## loss of one Cl atom from adsorbed MoCl4 to the Mo(110) surface, leaving MoCl3* and Cl*, at a NH precoverage of 10.7 per nm², 1.12 nm² cell
harmonic transition-state theory on RPBE//rev-vdW-DF2 results
remark: may be too fast, as any rise to the separated fragments isn't counted
decadic logarithm of the reactive sticking coefficient at 300 °C in the absence of blocking by the layer: -0.4

## chd* → cyclo[CH2CHCHCHCHCH]* + H* over ruthenium (0001) precovered with 11.8 fluorine atoms per nm², 1.02 nm² cell, chd: 1,3-cyclohexadiene
harmonic transition-state theory on RPBE//rev-vdW-DF2 results
remark: the barrier may be too low, as DFT didn't follow the whole path; any barrier to entering the layer is left out; may be too fast, as any rise to the separated fragments isn't counted
decadic logarithm of the reactive sticking coefficient at 300 °C in the absence of blocking by the layer: -11.0

## reaction HI* → H* + I* on Rh(111) precovered with 1.3 hfac per nm², 1.57 nm² cell, hfac: hexafluoroacetylacetonate
harmonic transition-state theory on rev-vdW-DF2 results
remark: this method missed its lab check on clean surfaces' barriers; any barrier to entering the layer is left out; the saddle is mainly another motion than the bond's breaking
decadic logarithm of the reactive sticking coefficient at 300 °C in the absence of blocking by the layer: 0.0